First-principles data

- Mo (Im-3m), random distribution of Zr on the Mo sublattice, concentration of 6.0 per 100 host sites: PBEsol shortest distance from Zr to the nearest Zr 2.78 Å, shortest distance from Zr to the nearest Mo 2.67 Å, shortest distance from Mo to the nearest Mo 2.60 Å